## Ga1 Ni2 P1 (space group P21/c)
MACE-MPA-0 (machine-learned potential) results
remark: without LO-TO splitting
highest optical phonon frequency at Γ: 367 1/cm

## Al1 Ti5 Zn4 (space group P4/mmm)
r2SCAN results
remark: doubtful; without LO-TO splitting
highest optical phonon frequency at Γ: 321 1/cm

## Ge1 Mn1 Pt1 (space group P-6m2)
PBEsol results
remark: without LO-TO splitting
highest optical phonon frequency at Γ: 243 1/cm

## LaCu2F6 (space group C2/m)
PBEsol results
remark: without LO-TO splitting
highest optical phonon frequency at Γ: 442 1/cm